DFT results

According to GW (G0W0@PBE), lithium copper oxide (LiCu3O2) (No. 166) (at 2.5 GPa) has a computed band-gap energy of 1.83 eV.

At the HSE06@PBE level, Ba2OsH6 (Fm-3m) shows a computed band-gap energy of 3.13 eV.